Calculated properties

PBEsol gives monoclinic GdOSi [C2/m, #12] (+2% uniaxial strain along [11-20]) a length of lattice vector a of 6.660 angstrom, a lattice parameter b of 3.797 angstrom, a c-axis length of 8.599 angstrom, a ρ of 6.366 g/cm³, an average nearest-neighbor distance of 2.308 angstrom and a minimum first-shell distance around Si of 2.396 angstrom.
r2SCAN gives orthorhombic ordered Ga0.4Al0.6N [Imm2, #44] (at 20 GPa) a length of lattice vector a of 3.045 angstrom, a lattice parameter b of 15.22 angstrom, a c-axis length of 4.294 angstrom, a ρ of 4.845 g/cm³, an average nearest-neighbor distance of 1.848 angstrom and a minimum first-shell distance around N of 1.833 angstrom.